Calculated properties

- SrMg2Pt intermetallic in R3m, (11-20)-oriented surface, d_slab = 11.5 Å: vdW-DF3-opt1 E_vac − E_F 3.32 eV
- niobium molybdenum carbide (Nb2Mo2C3) in C2/m, Hf_Nb, 1/8 substitution: r²SCAN+SOC density of electronic states g(E) within roughly 0.4 eV on either side of the Fermi level 0.387 states/eV per atom
- ordered In0.5Ga0.5P0.75As0.25 in Pm, neutral Ga_P (site 3 of 6), supercell of 32 atoms: PBEsol highest spin moment of any atom 0.011 μB
- yttrium copper silicide (Y3Cu4Si4) in C2/m, Co_Cu, 1/12 substitution: r2SCAN (remark: doubtful) substitution energy 0.19 eV
- CaTi2O4-type magnesium aluminate: rigid-ion Morse (force field) G_Hill 113.8 GPa, E_Hill 293.6 GPa, Hill-averaged Poisson ratio 0.290, polycrystalline longitudinal elastic wave velocity v_l 9.850 km s⁻¹, polycrystalline transverse sound velocity 5.356 km s⁻¹, Debye temperature from elastic constants 871.5 K; vs experiment: MgAl2O4 (Fd-3m): Debye temperature 862 K (300 K, from elastic constants); MgAl2O4 (cubic, Fd-3m): shear modulus 108.5 GPa; MgAl2O4 (spinel, Fd-3m): Young's modulus 238 GPa (ceramic, 298 K), Poisson's ratio 0.28 (ceramic), longitudinal speed of sound 9730 m/s (polycrystal), transverse speed of sound 5.65 km/s
- C5SiTa5Ti in Cm: BLYP density of electronic states g(E) within roughly 0.4 eV on either side of the Fermi level 0.338 states/eV per atom
- Fe5Co3PdNi intermetallic in P4mm, (110)-oriented surface, d_slab = 5.7 Å: vdW-DF density of electronic states g(E) within roughly 0.2 eV on either side of the Fermi level 0.788 states/eV per atom, spin polarisation near the Fermi level -65.97 %, highest spin moment of any atom 2.977 μB
- TaIrCoAl intermetallic in R3m, neutral Co_Ir, 32 atoms per supercell, pure elements as reference: HSE06 (remark: doubtful: it includes the strain energy of another functional's geometry) E_form 1.76 eV